Simulation summary

At the r²SCAN, of the electrons alone, at long wavelengths level, lanthanum oxysulfate (La2O2(SO4)) (#15) shows a refractive index (RI) of 1.891 and a refractive index anisotropy (Δn) of 0.073.
At the r²SCAN, of the electrons alone, at long wavelengths level, KCuCdS2 (#119) shows a refractive index (RI) of 2.248 and a refractive index anisotropy (Δn) of 0.229.
According to r²SCAN, of the electrons alone, at long wavelengths, BaHf(BO3)2 (R-3) has a refractive index (RI) of 1.787 and a refractive index anisotropy (Δn) of 0.132.
According to r²SCAN, of the electrons alone, NaTaS2 (#194) has a refractive index (RI) of 3.181.